DFT results

Compound	Space group	Theory	Bulk modulus B [GPa]
Cs2ZnCl4F	P4/mmm	SevenNet-l3i5 (machine-learned potential)	14